{"formula": "bare Mo(110) slab", "case": "reaction HfCl4 → HfCl3* + Cl* at a full inhibitor layer of aniline (bound by aniline → C6H6N* + ½ H2; 2.6 per nm²), 1.54 nm² periodic slab, gas held at 10 Pa", "xc": "transition-state theory on optB88-vdW//r²SCAN+rVV10", "remark": "not checked against measurements; an unconfirmed saddle; the inhibitors move aside, over an unknown barrier; with estimated vibrations", "activation energy for reaction out of the adsorbed state from the Arrhenius equation at 250 °C [eV]": 0.77, "log10 of the surface reaction rate constant relative to the adsorbed state, k in s⁻¹, T = 250 °C": 5.7, "lg(k_rev/s⁻¹), T = 250 °C": 6.3, "lg(rf / s⁻¹) per site, reverse reaction excluded, T = 250 °C": -1.7}